Simulation summary

We ran HSE06 on negative charge carriers (e⁻) in β-La₂O₆W (remark: The electrons are so heavy that they may hop rather than move in bands, which the calculation assumes) and found that its Seebeck coefficient S at T = 600 K and doping concentration 1e+18 cm⁻³ is -762 μV/K, its Seebeck coefficient S at T = 600 K and doping concentration 1e+19 cm⁻³ is -564 μV/K, its Seebeck coefficient S at T = 600 K and doping concentration 1e+20 cm⁻³ is -365 μV/K and its Seebeck coefficient S at T = 600 K and doping concentration 1e+21 cm⁻³ is -165 μV/K.

We ran r2SCAN on Cu2InAlSe2S2 [C2] and found that its frequency of the most intense IR-active phonon is 410 1/cm, its intensity of the strongest IR band is 445 km/mol, its total IR intensity is 1936 km/mol and its highest LO frequency of the IR-active modes is 432 1/cm.

When hexagonal Ge₃Hf₅ [P6₃/mcm, No. 193] (for T = 600 K) is calculated with r2SCAN (remark: metallic, and in good metals electrons carry most of the heat; by r2SCAN, their part is 20 W/(m K) at 300 K; the lattice part leaves out scattering by electrons, so may be too high), the a-axis lattice thermal conductivity is 3.5 W/mK, the phonon thermal conductivity along b is 3.5 W/mK and the lattice thermal conductivity along [001] is 5.5 W/mK.

When tetragonal Ga₄MnS₈Zn [P-4, No. 81] is calculated with r2SCAN, the highest lattice vibrational frequency is 388 1/cm, the highest zone-center longitudinal optical phonon frequency is 385 1/cm, the DOS-weighted average phonon frequency ωav is 226 1/cm, the Debye characteristic temperature from the first moment of the phonon spectrum is 433 K, the maximum phonon gap is 36 1/cm and the energy of zero-point lattice vibrations is 42.0 meV atom⁻¹.